Compound	Space group	Case	Method	Volume [Å³/atom]
Sn₂C₃Si₃	#8	+2.25% strain applied along the [001] axis	PET-OMat-S (machine-learned potential)	15.7
ScPbPBr₂	#187	-	LDA	33.8
ordered Mg₀.₅Zn₀.₅WO₄	#3	ε_biax = +1% in the (001) plane	MACE-MPA-0 (machine-learned potential)	11.7
TaSbI	P3m1	-	rev-vdW-DF2	28.0
L12 PdNi₃	#221	-	PBEsol	11.5
Ti₄CdAlC₂	#187	-	PBEsol	14.1
ordered In₀.₂₅Ga₀.₇₅N	#115	-	SCAN	12.3
YGa3	P63/mmc	-	SevenNet-0 (machine-learned potential)	19.7